DFT results

At the r2SCAN+rVV10 level, Sr4As [Pm-3m] shows a Js of 0.057 T and a spin polarization at EF of -67 %.
According to r2SCAN+rVV10, PuNp3K4S8 [R-3m] has a Js of 0.46 T.
At the r2SCAN level, PtPd14Se [Amm2] shows a Js of 0.20 T and a spin polarization at EF of -49 %.
According to r2SCAN+U, VSiF6 [R-3] has a Js of 0.38 T.
According to r2SCAN+U+rVV10, MnH2I2 [C2/m] has a Js of 0.44 T.
At the r2SCAN level, Ni3TaS4 [P-43m] shows a Js of 0.23 T and a spin polarization at EF of -100 %.
According to r2SCAN, Sc2Au17 [R-3m] has a Js of 0.030 T and a spin polarization at EF of 7 %.
According to r2SCAN+U, CrAlInF6 [C2] has a Js of 0.32 T.